Calculated properties

Q: What does PET-MAD-S 1.6 (machine-learned potential) give for HfCuGa2 in Cmcm, #63?
A: The heat of formation is -0.4 eV per atom.